{"compound": "In3W2Se7", "space_group": "P-6", "method": "r2SCAN+rVV10", "heat of formation [eV per atom]": -0.6}
{"compound": "Zn2TeS", "space_group": "No. 33", "method": "r2SCANh", "heat of formation [eV per atom]": -0.8}
{"compound": "ReSr2C2", "space_group": "No. 62", "method": "DFT-PBEsol", "heat of formation [eV per atom]": 0.1}
{"compound": "Co21Ti2B6", "space_group": "No. 225", "method": "DFT-r2SCAN", "heat of formation [eV per atom]": -0.2}
{"compound": "BaTeF6", "space_group": "Cm", "method": "DFT-r2SCAN", "heat of formation [eV per atom]": -3.0}
{"compound": "ZnSc3N", "space_group": "No. 221", "method": "DFT-PBEsol", "heat of formation [eV per atom]": -1.0}
{"compound": "TeSe", "space_group": "No. 129", "method": "r2SCAN+rVV10", "heat of formation [eV per atom]": 0.2}
{"compound": "ZrHfSi2", "space_group": "No. 38", "method": "DFT-r2SCAN", "heat of formation [eV per atom]": -0.9}
{"compound": "Cu2GeTe3 (copper germanium telluride)", "space_group": "No. 6", "method": "r2SCAN+rVV10", "heat of formation [eV per atom]": 0.0, "observed": "Cu2GeTe3 (phase not stated): formation enthalpy = -0.159 eV/atom (298 K, EMF)"}
{"compound": "RbYTe2", "space_group": "P63/mmc", "method": "DFT-r2SCAN", "heat of formation [eV per atom]": -1.7}
{"compound": "L21 SnHfRu2", "method": "DFT-r2SCAN", "heat of formation [eV per atom]": -0.7}
{"compound": "PtCaTe2Cl2", "space_group": "No. 164", "method": "r2SCAN+rVV10", "heat of formation [eV per atom]": -1.6}